First-principles data

| Formula | Space group | System | Method | Remark | Result |
|---|---|---|---|---|---|
| amorphous In-Ga-Zn oxide (In:Ga:Zn = 1:3:6) | - | H atom (neighbours Ga at 1.66 Å (which has 3 O), Zn at 1.78 Å (3 O), Zn at 2.20 Å (3 O); nearest O at 2.70 and 2.72 Å) at an O vacancy holding two H (charge 0; as two H on metals; the missing O was bonded to 1 In, 1 Ga and 2 Zn; nearest metals Ga at 1.8 Å, Zn at 1.8 Å, Zn at 2.5 Å, In at 2.9 Å and Zn at 3.5 Å) | HSE06 on r2SCAN geometries | such values missed their lab check, which had only other elements; a learned potential made the glass; includes a lasting rearrangement of the glass | ²H QCC (C_Q) 0.072 MHz; quadrupolar asymmetry parameter η<sub>Q</sub> 0.33 |
| H-passivated Si(100)-2×1 with each dimer atom bonded to one H | - | reaction Si-H* + Si3H8 → Si-SiH(SiH3)2* + H2, 1.18 nm² supercell, gas pressure 10 Pa | transition-state theory on optB88-vdW//r2SCAN+rVV10 | r2SCAN+rVV10 missed its lab check on sticking probabilities; with estimated vibrations | log10 of net reaction events per site per second at 150 °C, disregarding competing reactions -20.2; log10 of net reaction events per site per second at 250 °C, disregarding competing reactions -16.3; log10 of net reaction events per site per second at 350 °C, disregarding competing reactions -13.7; log10 of net reaction events per site per second at 450 °C, disregarding competing reactions -11.7 |
| one W atom on defect-free freestanding single-layer 1H-MoSe<sub>2</sub> | - | - | RPBE on r2SCAN+rVV10 geometries | the same calculation in r2SCAN+rVV10 missed its lab check; a lower state that displaces an atom of the sheet isn't counted | binding energy at the most stable site, relative to the free atom (positive = bound) 2.36 eV |
| β-phase Si<sub>3</sub>N<sub>4</sub> (0001) surface with areal densities of 6.0 NH<sub>2</sub>/nm² and 6.0 NH/nm² | - | band of the bend of NH bonded to two Si (the lower in wavenumber of 2 such; one mode per cell) at the reacting site before the step N-H* + SiMe2(NMe2)2 → N-SiMe(NMe2)2* + CH4, slab model with a cell area of 1.5 nm² | r2SCAN+rVV10 | less sure, as it couples to atoms that were held | contribution of the assigned motion to the band 80 % |
| Ta(110) (clean surface) | - | ordered monolayer of the thiol C12H26S (R-SH → RS* + ½ H2, R = dodecyl), packing density 4.35 molecules/nm², 1 per supercell | rev-vdW-DF2 | this kind of calculation missed its lab check | monolayer thickness d between the uppermost atoms of the uncoated substrate and of the molecules, neglecting H 14.4 Å |
| gas-phase dissociative electron attachment e⁻ + SiMe(OMe) → Si(OMe) + CH3⁻ | - | - | r2SCAN-D4//ωB97X-D3(BJ) | not checked against measurements | thermochemical threshold E<sub>th</sub>(0 K) 3.05 eV |
| amorphous In-Ga-Zn-O (In:Ga:Zn = 1:1:4) | - | Zn atom (neighbours O at 1.88, 1.95, 1.99 and 2.00 Å; nearest metal Zn at 2.70 Å; 3.9 Å from the defect) at interstitial H (charge +1; as a hydroxyl; nearest metals Zn at 2.5 Å, In at 2.6 Å, Ga at 2.7 Å, In at 2.8 Å and Zn at 2.9 Å) | LAK ΔSCF on r2SCAN geometries | not checked against measurements; a learned potential made the glass; without the cell's charged background, about 0.2 eV higher per unit of positive charge | Zn 2p BE shift vs. mean Zn BE of the defect-free film -0.57 eV |
| gaseous IrMeF3⁺ | - | singlet, cation of: trifluoro(methyl)iridium | ωB97X-D3(BJ) | - | q<sub>Hirshfeld</sub>(Ir) 0.89 e; charge on the methyl ligand from Hirshfeld population analysis 0.25 e; Hirshfeld atomic charge of each F -0.05 e |
| amorphous InGaZnO<sub>4</sub> (a-InGaZnO<sub>4</sub>) | - | Ga atom (bonded to 4 O; 3.98 Å from the defect) at an O vacancy (charge 0; the missing O was bonded to 1 In, 1 Ga and 2 Zn; nearest metals In at 1.7 Å, Ga at 1.7 Å, Zn at 2.4 Å, Zn at 2.8 Å and In at 3.6 Å) | DFT-r2SCAN | not checked against measurements; a learned potential made the glass; with the core hole its sign may differ | Ga 1s binding energy shift without final-state effects, relative to the Ga average in the defect-free film 0.01 eV; change in the atom's initial-state Ga 1s binding energy on introducing the defect -0.05 eV |
| HfF<sub>4</sub>(100) plus one HfF<sub>4</sub> unit | - | reaction Hf(hfac)* + 3 F* → HfF3(hfac)(g) at the added Hf atom (originally bonded to 6 F), in-plane supercell area: 1.52 nm2 | RPBE//r2SCAN+rVV10 | not checked against measurements | desorption energy (E<sub>des</sub>) of the etch product 0.01 eV |
| CH<sub>3</sub>C(O)CH<sub>2</sub>O(ads) → CH<sub>3</sub>C(CH<sub>2</sub>)O(ads) + O(ads) on the Cu(111) surface | - | - | RPBE//rev-vdW-DF2 | not checked against measurements | surface reaction energy ΔE, each adsorbate in its own cell 0.58 eV |
| gas-phase dissociation FeCpH(CO)⁻ → FeCp(CO)⁻ + H | - | - | ωB97M-V//ωB97X-D3(BJ) | not checked against measurements; spin-contaminated | dissociation energy D_0 2.73 eV |
| an isolated pair of neutral Xe and Os atoms | - | lowest electronic state found, the interaction energy over the bare nuclei's repulsion | scalar-relativistic r2SCAN | not checked against measurements | V(r)/[Z₁Z₂e²/(4πε₀r)] at a separation of 0.4 Å 0.0590; V(r)/[Z₁Z₂e²/(4πε₀r)] at a separation of 0.45 Å 0.0461; V(r)/[Z₁Z₂e²/(4πε₀r)] at a separation of 0.5 Å 0.0368; V(r)/[Z₁Z₂e²/(4πε₀r)] at a separation of 0.6 Å 0.0246; V(r)/[Z₁Z₂e²/(4πε₀r)] at a separation of 0.7 Å 0.0166; V(r)/[Z₁Z₂e²/(4πε₀r)] at a separation of 0.8 Å 0.0112 |
| the gas-phase reaction Sc(Me-amd)Cp2 → Sc(CH3NC(CH2)NCH3)Cp + CpH | - | Me-amd: N,N'-dimethylacetamidinate | CCSD(T)//PBE0-D3(BJ) | the same calculation in ωB97M-V missed its lab check on main-group barriers; the saddle lies below the separated products | ΔH‡(298 K), single step 230.5 kJ/mol |
| clean TiN(100) surface | - | reaction [C6H5N]H* + MoF6 → [C6H5N]MoF5* + HF at a full inhibitor layer of aniline (bound by aniline → C6H6N* + ½ H2; 4.5 per nm²), 1.78 nm² supercell, gas pressure 10 Pa | transition-state theory on optB88-vdW//r2SCAN+rVV10 | not checked against measurements; from a constrained structure, not a true saddle; the adsorbed precursor is ionized, so this holds only at about one per cell; the top may be a constrained point on the way into the layer; with estimated vibrations | log10 of net reaction events per site per second at 250 °C, disregarding competing reactions -6.6; log10 of net reaction events per site per second at 400 °C, disregarding competing reactions -5.0; log10 of net reaction events per site per second at 550 °C, disregarding competing reactions -3.9 |
| gaseous Sb(SiH3)3⁺ | - | doublet, cation of: tris(silyl)antimony | ωB97X-D3(BJ) | - | q<sub>Hirshfeld</sub>(Sb) 0.27 e; Hirshfeld charge on each silyl ligand 0.25 e; Hirshfeld spin population on the Sb atom 0.78; Hirshfeld spin population on each silyl ligand 0.07 |
| alpha-Al2O3 | R-3c | W on Al's site, in its lowest form at each charge | DFT-r2SCAN | the supercell may bias an open shell's anisotropy; not checked against measurements | biaxial strain coefficient of the formation energy, (001) plane, tensile strain positive, charge state q = 0 -266 meV/%; strain coefficient of the formation energy for uniaxial stress along [100], tension positive, charge state q = 0 -94 meV/% |
| the gas-phase reaction SiH(NMe2)3 + H2O → Si(NMe2)3(OH) + H2 | - | - | CCSD(T)//PBE0-D3(BJ) | - | reaction enthalpy ΔH<sub>r</sub> at T = 298 K -104.7 kJ/mol |
| Co–Rh pair (neutral atoms, isolated) | - | lowest electronic state identified | scalar-relativistic r2SCAN | - | energy of the highest occupied orbital at an internuclear distance of 1.3 Å -3.81 eV; energy of the highest occupied orbital at an internuclear distance of 1.4 Å -3.90 eV; energy of the highest occupied orbital at an internuclear distance of 1.5 Å -3.75 eV; energy of the highest occupied orbital at an internuclear distance of 1.6 Å -4.12 eV; energy of the highest occupied orbital at an internuclear distance of 1.8 Å -4.27 eV; energy of the highest occupied orbital at an internuclear distance of 2 Å -4.16 eV |
| polar orthorhombic (Pca21) ZrO2 with uncompensated vacancies on 3.12% of the O sites | - | stress-free, Zr32O62 cell, uniform polarization reversal with oxygen crossing the cation planes, through Pbcm | DFT (LDA) | the same calculation in r2SCAN+rVV10 missed its lab check; real films switch at far lower fields | intrinsic coercive field from the maximum slope of the switching path, forward 12.2 MV/cm; intrinsic coercive field for backward switching, from the steepest slope of the energy path 12.2 MV/cm |
| Si2ON2 | Cmc21 | Ni on Si's site | DFT-r2SCAN | this charge state isn't settled | minimum Ni–O interatomic distance in charge state +1 1.76 Å; nickel displacement from the lattice site in the +1 charge state 0.07 Å; minimum Ni–O interatomic distance in charge state 0 1.78 Å; nickel displacement from the lattice site in the 0 charge state 0.07 Å |
| ZnTe | F-43m | slip by 1/2[110] on (001), between atomic planes 1.53 Å apart | DFT-r2SCAN | not checked against measurements | unstable stacking-fault energy, relaxed only along the normal 1510 mJ/m²; position of the unstable stacking fault as a fraction of the slip vector (normal relaxation only) 0.5; τ<sub>max</sub> (relaxed only along the normal) 11.91 GPa |
| an isolated pair of neutral Pd and Ba atoms | - | lowest electronic state found, spin-unrestricted | scalar-relativistic r2SCAN | - | ⟨S²⟩(R = 0.8 Å) 2.03; ⟨S²⟩(R = 0.9 Å) 0.00; ⟨S²⟩(R = 1 Å) 0.00; ⟨S²⟩(R = 1.1 Å) 0.00; ⟨S²⟩(R = 1.2 Å) 0.00; ⟨S²⟩(R = 1.3 Å) 0.00 |
| Al substituting for Cu at the asymmetric 37° grain boundary (-4 -3 5)/(-1 0 1) in θ-CuAl2 | - | lowest-energy candidate structure, antisites per unit area: 6.94 nm⁻² | r2SCAN + Landauer transport | this method missed its lab check on pure metals' clean boundaries; includes any change in the boundary's own structure; a lower structure may exist | RA_doped − RA_clean 0.002 fΩ m² |